Calculated properties

Calculations on a vacancy–adatom pair (V_Mo with an adjacent H adatom) in isolated single-layer 2H-MoS2 with r2SCAN+rVV10 (remark: a lower bound, as the guest's own compounds aren't counted; not checked against measurements) yield a ΔEf, neutral charge state, Mo-rich, H supplied by H2 gas of 6.80 eV and a ΔEf, neutral charge state, S-rich, H supplied by H2 gas of 4.02 eV.
With rev-vdW-DF2, we obtain for free-standing 2H-WSe2 monolayer with Mn at the W site (remark: its spin or shape changed in this method; a lower bound, as the guest's own compounds aren't counted; not checked against measurements) an uncharged-defect formation energy (W-rich, μ_Mn from bulk α-Mn) of 1.32 eV and an uncharged-defect formation energy (Se-rich, μ_Mn from bulk α-Mn) of -0.16 eV.
Calculations on cobalt ad-atom on a single freestanding sheet of 2H-phase MoTe2 with HSE06 hybrid DFT (remark: the same atoms are lower as another defect; a hybrid suits the metal reservoir poorly; not checked against measurements) yield a neutral defect formation energy (hcp cobalt reference) of 2.19 eV.
With HSE06 hybrid DFT, we obtain for (CH3)_S in free-standing monolayer 2H-WS2 (remark: the same atoms are lower as another defect; not checked against measurements) a formation energy when neutral (from graphite, H2 gas and α-S) of 3.37 eV.
With HSE06 hybrid DFT, we obtain for iodine on the nitrogen site in freestanding monolayer h-BN (remark: not checked against measurements) a formation energy when neutral (from solid I and N2 gas) of 5.96 eV.
With rev-vdW-DF2, we obtain for an adatom of F on free-standing monolayer 2H-MoSe2 (remark: not checked against measurements) an uncharged-defect formation energy (μ from F2 gas) of -0.77 eV.
With r2SCAN+rVV10, we obtain for O on Se's site in free-standing monolayer GaSe (remark: not checked against measurements) a neutral defect formation energy referenced to O2 gas and solid Se of -1.39 eV.